First-principles data

compound; space group; theory; remark; result
B2ClBr5; Pm; MGGAC; doubtful; hole conductivity effective mass (directional harmonic mean) 3.251 mₑ
tetragonal ordered Au₃In₀.₅Al₀.₅; P4/mmm; PBEsol; -; softest optical mode frequency at q = 0 (negative if unstable) 41.71 cm⁻¹